First-principles data

cubic HfFeIrAl [F-43m, No. 216] by r2SCAN (remark: signs depend on the cell's orientation) => d<sub>14</sub> -2.9 pC/N